Computed values

At the HSE06-D3(BJ)//r²SCAN+rVV10 level, the reaction O-H* + Sb(NMe2)3 → O-Sb(NMe2)2* + HNMe2 (first ligand exchange) on hydroxylated α-cristobalite SiO$_2$(101) with 4.9 single silanols per nm² (1.63 nm² cell) (remark: not checked against measurements) shows an E$_{ads}$ before reaction (negative = bound) of -1.13 eV, a reaction energy from separated reactants to separated products of -1.25 eV, a pre-desorption reaction energy, from separated reactants to adsorbed products of -1.16 eV and a desorption energy of the volatile product of -0.10 eV.